ZnCuLa (Pmma, #51); DFT-r2SCAN; energy of formation -0.28 eV/atom
CuPuAsO (P4/nmm, #129); DFT-r2SCAN; energy of formation -1.80 eV/atom
CaW₂O₉P₂ (Pnma, #62); r²SCAN+U; energy of formation -2.43 eV/atom
Sc₃PdAg₃O₈ (C2/m, #12); DFT-r2SCAN; energy of formation -2.03 eV/atom
Sn₂Zr₈Sb (C2/m, #12); DFT-r2SCAN; energy of formation -0.41 eV/atom
Rh₃Ru (P4/mmm, #123); DFT-r2SCAN; energy of formation 0.01 eV/atom
Sn₄InSe₅ (Immm, #71); r²SCAN+rVV10; energy of formation -0.45 eV/atom
Y₃VO₈H₃ (P2₁/m, #11); r²SCAN+U; energy of formation -2.89 eV/atom
HI₃O₈ (P2₁/c, #14); r²SCAN+rVV10; energy of formation -0.40 eV/atom; vs experiment: formation enthalpy = -92.2 kcal/mol (298 K)
Sr2Ag7In (P-4m2); DFT-r2SCAN; energy of formation -0.19 eV/atom
Zn₆La₅Ca (Cmmm, #65); DFT-r2SCAN; energy of formation -0.32 eV/atom
W₃V₂Nb₃ (Immm, #71); DFT-r2SCAN; energy of formation -0.01 eV/atom